Relaxed structures from a DFT study of S on N's site next to a vacancy of N in GaN (P63mc)

They can include metastable forms, forms that only their symmetry keeps from distorting, and reference structures, such as a clean host or a free molecule. Many lattices were held, and may come from another functional. Learned potentials proposed many of the starting structures, and made any amorphous part.

A supercell with the defect (36 Ga, 34 N and 1 S atoms), relaxed in r2SCAN:
71
Lattice="-7.9599 2.7574 5.1846 7.9599 -2.7574 5.1846 4.7759 8.2721 5.1846" pbc="T T T"
N 0.019 1.829 1.953
Ga -1.575 0.908 2.568
Ga 1.603 0.908 2.575
N 6.38 -1.783 4.516
N 4.783 0.929 4.55
N -1.605 0.96 4.528
N 1.637 0.965 4.529
N -3.177 3.682 4.556
N 0.047 3.658 4.569
N 3.225 3.727 4.583
Ga 3.142 7.409 5.091
Ga 4.808 -0.902 5.184
Ga 0.02 1.826 5.185
Ga 6.365 1.845 5.206
Ga -3.208 1.859 5.182
Ga 3.227 1.891 5.195
Ga -1.547 4.531 5.224
Ga 1.629 4.598 5.235
Ga 4.764 4.776 5.198
N 3.144 7.387 7.048
N 6.399 7.387 7.045
N 4.775 -0.948 7.131
N -3.204 1.83 7.129
N 0.007 1.835 7.129
N 3.193 1.782 7.128
N 6.386 1.761 7.146
N -4.754 4.603 7.166
N -1.548 4.572 7.176
N 1.738 4.556 7.189
N 7.8 4.554 7.178
Ga 4.769 6.29 7.151
N 0 7.321 7.154
Ga -1.599 0.949 7.765
Ga 1.599 0.931 7.768
Ga 4.782 0.879 7.778
Ga 7.977 0.904 7.796
Ga 3.45 3.602 7.841
Ga 6.106 3.581 7.846
Ga -3.167 3.667 7.791
Ga 0.082 3.674 7.796
Ga 9.448 3.667 7.789
Ga -4.78 6.443 7.821
Ga -1.585 6.418 7.822
Ga 1.62 6.414 7.766
Ga 7.923 6.413 7.75
Ga 0.015 9.157 7.774
S 4.771 6.385 9.533
N -3.197 9.341 9.568
N 1.599 0.956 9.706
N 0.003 3.695 9.74
N 9.532 3.67 9.726
N 1.505 6.436 9.732
N 8.017 6.42 9.712
N 0.001 9.18 9.717
N 3.147 3.633 9.8
N 6.409 3.601 9.805
N -1.664 6.455 9.771
Ga -1.575 10.154 10.275
Ga 3.176 1.808 10.402
Ga 0.012 1.858 10.37
Ga 1.587 4.596 10.392
Ga 7.957 4.581 10.387
Ga -0.089 7.35 10.409
Ga 2.958 7.463 10.405
Ga 6.58 7.466 10.402
Ga 4.783 4.328 10.482
N 1.595 4.596 12.344
N 3.098 7.371 12.309
N 6.388 7.354 12.3
N 4.78 4.583 12.369
Ga 4.747 6.469 12.857

A supercell with the defect (36 Ga, 34 N and 1 S atoms), relaxed in HSE06:
71
Lattice="-7.9599 2.7574 5.1846 7.9599 -2.7574 5.1846 4.7759 8.2721 5.1846" pbc="T T T"
N 0.019 1.829 1.954
Ga -1.577 0.91 2.567
Ga 1.604 0.91 2.575
N 6.379 -1.784 4.517
N -1.606 0.959 4.53
N 1.636 0.963 4.531
N 4.783 0.929 4.551
N -3.177 3.681 4.558
N 0.046 3.657 4.57
N 3.224 3.725 4.581
Ga 3.142 7.408 5.088
Ga 4.809 -0.902 5.184
Ga 0.02 1.826 5.185
Ga 6.365 1.845 5.205
Ga -3.207 1.86 5.182
Ga 3.227 1.89 5.195
Ga -1.546 4.53 5.225
Ga 1.63 4.598 5.233
Ga 4.765 4.774 5.186
N 3.143 7.391 7.047
N 6.401 7.391 7.044
N 4.775 -0.945 7.132
N -3.203 1.83 7.13
N 0.007 1.834 7.131
N 3.191 1.779 7.128
N 6.387 1.76 7.146
Ga 4.77 6.304 7.148
N -4.754 4.603 7.167
N -1.55 4.571 7.176
N 1.734 4.559 7.188
N 7.804 4.558 7.177
N 0.001 7.324 7.155
Ga -1.599 0.949 7.766
Ga 1.598 0.929 7.768
Ga 4.782 0.882 7.777
Ga 7.977 0.903 7.795
Ga 3.439 3.596 7.848
Ga -3.168 3.667 7.792
Ga 0.079 3.673 7.796
Ga 9.45 3.668 7.789
Ga -4.78 6.442 7.817
Ga -1.584 6.418 7.819
Ga 1.621 6.416 7.766
Ga 7.922 6.414 7.75
Ga 0.016 9.158 7.774
Ga 6.115 3.577 7.851
S 4.771 6.382 9.534
N -3.197 9.342 9.564
N 1.599 0.954 9.707
N 0.003 3.694 9.741
N 9.533 3.671 9.726
N 1.507 6.437 9.734
N 8.016 6.422 9.714
N 0.002 9.181 9.717
N 3.146 3.63 9.808
N 6.41 3.599 9.812
N -1.66 6.454 9.768
Ga -1.575 10.153 10.273
Ga 3.175 1.806 10.402
Ga 0.012 1.857 10.369
Ga 1.586 4.595 10.393
Ga 7.958 4.582 10.388
Ga -0.09 7.35 10.408
Ga 2.956 7.465 10.407
Ga 6.583 7.467 10.404
Ga 4.783 4.323 10.481
N 1.593 4.597 12.346
N 3.099 7.372 12.308
N 6.389 7.354 12.299
N 4.78 4.582 12.367
Ga 4.748 6.469 12.855

A supercell with the defect (36 Ga, 34 N and 1 S atoms), relaxed in PBEsol:
71
Lattice="-7.9599 2.7574 5.1846 7.9599 -2.7574 5.1846 4.7759 8.2721 5.1846" pbc="T T T"
N 0.019 1.828 1.953
Ga -1.576 0.908 2.569
Ga 1.604 0.907 2.576
N 6.38 -1.784 4.518
N 4.783 0.929 4.549
N -1.605 0.96 4.528
N 1.636 0.965 4.529
N -3.177 3.683 4.556
N 0.045 3.658 4.568
N 3.223 3.725 4.582
Ga 3.141 7.407 5.094
Ga 4.809 -0.902 5.185
Ga 0.019 1.826 5.186
Ga 6.365 1.844 5.206
Ga -3.207 1.859 5.182
Ga 3.226 1.889 5.195
Ga -1.548 4.532 5.223
Ga 1.627 4.599 5.234
Ga 4.763 4.769 5.195
N 6.399 7.385 7.047
N 4.776 -0.946 7.132
N -3.202 1.83 7.129
N 0.008 1.835 7.13
N 3.194 1.783 7.128
N 6.386 1.763 7.145
N 3.142 7.386 7.051
N -4.754 4.603 7.164
N -1.548 4.573 7.175
N 1.734 4.558 7.187
N 7.804 4.556 7.176
Ga 4.768 6.288 7.153
N -0.001 7.323 7.155
Ga -1.598 0.948 7.767
Ga 1.6 0.931 7.769
Ga 4.783 0.882 7.778
Ga 7.977 0.903 7.796
Ga 3.442 3.606 7.839
Ga 6.113 3.585 7.843
Ga -3.167 3.667 7.791
Ga 0.08 3.673 7.796
Ga 9.45 3.667 7.789
Ga -4.78 6.442 7.819
Ga -1.585 6.418 7.821
Ga 1.619 6.415 7.767
Ga 7.925 6.413 7.751
Ga 0.016 9.159 7.774
S 4.772 6.385 9.531
N -3.198 9.337 9.57
N 1.599 0.955 9.707
N 0.004 3.694 9.741
N 9.532 3.671 9.726
N 1.505 6.435 9.732
N 8.018 6.42 9.712
N 0.002 9.181 9.717
N 3.148 3.634 9.798
N 6.409 3.602 9.803
N -1.662 6.454 9.771
Ga -1.575 10.152 10.278
Ga 3.177 1.808 10.4
Ga 0.012 1.857 10.371
Ga 1.587 4.595 10.393
Ga 7.956 4.582 10.388
Ga -0.088 7.351 10.408
Ga 2.957 7.464 10.406
Ga 6.582 7.467 10.404
Ga 4.783 4.328 10.481
N 1.595 4.595 12.345
N 3.099 7.371 12.31
N 6.388 7.354 12.301
N 4.78 4.583 12.369
Ga 4.748 6.469 12.857

A supercell with the defect (36 Ga, 34 N and 1 S atoms), relaxed in RPBE:
71
Lattice="-7.9599 2.7574 5.1846 7.9599 -2.7574 5.1846 4.7759 8.2721 5.1846" pbc="T T T"
N 0.019 1.831 1.954
Ga -1.573 0.907 2.569
Ga 1.603 0.907 2.575
N 6.382 -1.784 4.518
N 4.783 0.928 4.548
N -1.603 0.961 4.528
N 1.636 0.965 4.528
N -3.176 3.684 4.555
N 0.049 3.659 4.569
N 3.225 3.725 4.584
Ga 3.143 7.405 5.095
Ga 4.809 -0.902 5.186
Ga 0.02 1.825 5.186
Ga 6.366 1.843 5.206
Ga -3.207 1.86 5.181
Ga 3.227 1.889 5.195
Ga -1.546 4.533 5.221
Ga 1.629 4.6 5.236
Ga 4.763 4.765 5.205
N 4.776 -0.948 7.133
N -3.204 1.828 7.129
N 0.007 1.835 7.13
N 3.194 1.787 7.128
N 6.386 1.768 7.145
N 3.146 7.384 7.055
N 6.394 7.383 7.052
N -4.753 4.604 7.164
N -1.544 4.572 7.175
N 1.746 4.556 7.189
N 7.793 4.555 7.179
Ga 4.768 6.273 7.158
N -0.001 7.32 7.156
Ga -1.598 0.948 7.766
Ga 1.6 0.932 7.769
Ga 4.783 0.882 7.777
Ga 7.977 0.907 7.797
Ga 3.46 3.616 7.831
Ga 6.095 3.596 7.835
Ga -3.165 3.667 7.789
Ga 0.087 3.674 7.795
Ga 9.443 3.669 7.789
Ga -4.78 6.443 7.821
Ga -1.585 6.417 7.823
Ga 1.621 6.414 7.767
Ga 7.922 6.413 7.751
Ga 0.014 9.157 7.775
S 4.771 6.383 9.528
N -3.198 9.334 9.569
N 1.599 0.955 9.707
N 0.004 3.696 9.74
N 9.532 3.671 9.727
N 1.502 6.435 9.732
N 8.018 6.419 9.711
N 0.002 9.18 9.718
N 3.146 3.637 9.792
N 6.41 3.605 9.797
N -1.666 6.453 9.773
Ga -1.577 10.151 10.279
Ga 3.177 1.81 10.398
Ga 0.013 1.858 10.371
Ga 1.589 4.597 10.392
Ga 7.955 4.583 10.388
Ga -0.091 7.351 10.41
Ga 2.958 7.463 10.404
Ga 6.579 7.465 10.401
Ga 4.784 4.327 10.482
N 1.596 4.597 12.344
N 3.095 7.37 12.31
N 6.386 7.353 12.3
N 4.781 4.584 12.37
Ga 4.745 6.468 12.854
